When PdY4S2 in #63 is calculated with r2SCAN, the magnetic moment is 0.1 μ_B/atom.
We ran r²SCAN+U on HfMnMg2O6 in #146 and found that its magnetic moment is 0.3 μ_B/atom.
We ran r2SCAN on K4Sc3RuO8 in R-3m and found that its magnetic moment is 0.0 μ_B/atom.
We ran r2SCAN on PtPdV6 in #200 and found that its magnetic moment is 0.0 μ_B/atom.
When Cs8Ni3O8 in C2/m is calculated with r²SCAN+U+rVV10, the magnetic moment is 0.0 μ_B/atom.
When cesium plutonyl chloride in #12 is calculated with r²SCAN+rVV10, the magnetic moment is 0.2 μ_B/atom.
We ran r²SCAN+U on MoTiZrO6 in #7 and found that its magnetic moment is 0.2 μ_B/atom.
When Fe3Gd (R-3m) is measured, the saturation moment per atom is 0.4 μB (PuNi3 type). When PuNi3-type Fe3Gd in #166 is calculated with r2SCAN, the magnetic moment is 0.2 μ_B/atom.